{"compound": "cubic NiSi2", "space_group": "#225", "system": "Rh impurity, chemical potentials bounded by the elemental phases or spontaneous vacancy formation, competing compounds not considered", "method": "PBEsol on r2SCAN geometries", "remark": "not checked against measurements", "equilibrium activation energy for diffusion by the interstitial mechanism, relative to its most stable site (Ni-rich limit) [eV]": 4.34, "equilibrium activation energy for diffusion by the interstitial mechanism, relative to its most stable site (Si-rich limit) [eV]": 4.66}
{"compound": "Co(0001)/w-Al0.67Sc0.33N(0001)/Co(0001) junction in short circuit", "system": "8 cation layers thick, ordered alloy with zigzag minority-cation chains, hcp Co strained to match the film, single domain, abrupt interfaces", "method": "r2SCAN+rVV10", "remark": "not checked against measurements", "bulk-averaged out-of-plane polar cation–anion offset Δz_bulk [angstrom]": 0.50}
{"compound": "an extra Ag atom in amorphous Zn2SiO4", "system": "mean over cells' lowest sites", "method": "r2SCAN+rVV10 on r2SCAN geometries", "remark": "not checked against measurements; a learned potential made the glass; a charge between them is left out, as it didn't stay on the guest", "(+1/−1) thermodynamic transition level above the valence band edge [eV]": 2.57}
{"compound": "hexagonal TaSi2", "space_group": "#180", "system": "interstitial carbon atom, most stable position, C coordination: 2 Si + 1 Ta", "method": "r2SCAN meta-GGA", "remark": "rough, from a coarse k-mesh", "relaxation volume [Å³]": 11.7}